monoclinic MgCoZn12 (C2/m), neutral Co_Zn defect (site 2 of 4), supercell size: 28 atoms, reference: pure elements | PET-OMat-S (machine-learned potential) | E_form -0.25 eV
cubic TaIrCu4 (F-43m), neutral Ta_Ir defect, supercell size: 24 atoms, reference: pure elements | DFT (PBEsol) | E_form 1.51 eV
Pd2AuIn (P4/mmm), neutral Au vacancy, 32-atom cell, from the pure elements | r2SCAN meta-GGA | E_form 1.26 eV
tetragonal YNb2Fe2 (I4/mmm), neutral N_i defect, supercell size: 25 atoms, reference: pure elements | PET-OMat-S (machine-learned potential) | E_form -1.33 eV